First-principles data

Compound & Space group & System & Method & Result \\
\hline
orthorhombic Mo$_3$O$_7$F$_2$ & Amm2, no. 38 & - & DFT-r2SCAN & bulk modulus 190 GPa \\
tetragonal BaAu$_2$S$_2$ & I4$_1$/amd, no. 141 & temperature: 300 & Boltzmann equation in r2SCAN+rVV10 & isotropic average of the lattice thermal conductivity tensor at 300 K (Boltzmann transport, r2SCAN meta-GGA) 1.58 W m-1 K-1; r2SCAN BTE phonon thermal conductivity κ$_{ph}$ in the direction of poorest heat conduction at 300 K 0.98 W m-1 K-1; κ$_L$ anisotropy (max/min) at 300 K from the r²SCAN phonon BTE 1.92; mean ratio of phonon line width to phonon frequency at 300 K (DFT-BTE, r2SCAN) 2.08 %; Wigner coherence term as a fraction of the total lattice thermal conductivity at 300 K (r2SCAN, Boltzmann transport) 9.38 % \\